crystal, symmetry, case, method, remark, result, measured
Mo2N5TaW2, "P3m1, trigonal", -, DFT-r2SCAN, -, formation enthalpy -0.5 eV atom⁻¹, -
CaMnO8Se2, "C2/m, monoclinic", -, r2SCAN+rVV10, -, highest spin magnetic moment among all atomic sites 4.331 μB, -
Bi2La2PSbY2, "P2/m, monoclinic", -, vdW-DF-cx, doubtful: it includes the strain energy of another functional's geometry, formation enthalpy -1.2 eV atom⁻¹, -
Al2CFe2La2, "C2/m, monoclinic", +0.8% (001) biaxial strain, DFT-PBEsol, without LO-TO splitting, highest-frequency Γ mode without LO–TO splitting 846 cm-1, -
LuLaO2, R-3m, -, DFT-r2SCAN, -, D(E) averaged from about 0.2 eV below to about 0.2 eV above EF 0.185 states/eV per atom; direction-averaged Drude plasma frequency 3.225 eV; Drude ħω_p (ab-plane component) 3.800 eV; free-carrier plasma energy in the c direction 1.525 eV; mean ρ0 × λ over crystal directions 30.48 10⁻¹⁶ Ω m²; basal-plane ρλ 22.03 10⁻¹⁶ Ω m², -
InS, Pnnm, -4.5% biaxial strain in the (010) plane, DFT-r2SCAN, -, static k value 16, -
β-Sn, "I41/amd, tetragonal", uniaxial [001] strain of +1%, DFT-r2SCAN, -, length of lattice vector a 5.851 Å; lattice constant c 3.237 Å; calculated density 7.115 g/cm³; mean nearest-neighbor separation 3.035 Å; minimum distance from Sn to its nearest neighbors 3.035 Å; longest Sn bond length in the first coordination shell 3.237 Å, "unstrained Sn (tetragonal, I41/amd): a = 5.832, c = 3.182 Å (powder, 298 K, X-ray diffraction); unstrained Sn (β (white), I41/amd): density = 7290 kg/m³ (293 K)"
AlAsB2P2, "I-4m2, tetragonal", -, DFT-PBEsol, -, lowest q = 0 optical phonon frequency ν_opt (minus sign if imaginary) 144.1 cm-1, -
Ti2Pt2GeSi, R3m, -1.5% uniaxial strain along [0001], DFT-r2SCAN, -, mean atomic volume 17 Å³/atom, -
Ge2La3SiZn3, "R32, rhombohedral", -, PET-OMAD-S (machine-learned potential), -, shear modulus (VRH average) 45.55 GPa; VRH-averaged elastic modulus E 113.3 GPa; highest Γ-point phonon frequency of the simulation cell 321.8 cm-1; alloy formation enthalpy from the P-6m2 parent compounds LaZnSi and LaZnGe -1.850 meV per atom; VRH Poisson's ratio 0.243; polycrystalline longitudinal elastic wave velocity vl 4.525 km s⁻¹, -
In6Rh, "P4/mmm, tetragonal", in the unit cell of NiIn6, DFT (LDA), -, D(E) averaged from about 0.2 eV below to about 0.2 eV above EF 0.480 states/eV per atom, -
AcF6Ga, "R-3m, rhombohedral", at a pressure of 4 GPa, DFT-HSE06, -, theoretical minimum direct band gap 8.793 eV, -